crystal & system & method & remark & In 3d core-level shift (CLS) from the mean In binding energy in the pristine film [eV] \\
\hline
glassy InGaZnO4 & In atom (with a share of the trapped electrons; neighbours O at 2.06, 2.14 and 2.25 Å; nearest metal Ga at 2.68 Å; 2.27 Å from the defect) at an O vacancy (charge 0; the missing O was bonded to 1 In, 1 Ga and 2 Zn; nearest metals Ga at 1.8 Å, In at 2.3 Å, Zn at 2.5 Å, Zn at 2.5 Å and Zn at 3.2 Å) & HSE06 ΔSCF on r²SCAN geometries & not checked against measurements; a learned potential made the glass & 0.07 \\